| Formula | Space group | Functional | Net magnetic moment [μB per atom] |
|---|---|---|---|
| Ge1 La1 P1 Rh2 | P4/nmm | r2SCAN | 0.0 |
| Se5 Ti1 | Cmcm | vdW-DF3-opt2 | 0.0 |
| Cu1 K1 Sn2 | Cmcm | r2SCAN | 0.0 |
| ZrPt6Ga | P4/mmm | r2SCAN | 0.0 |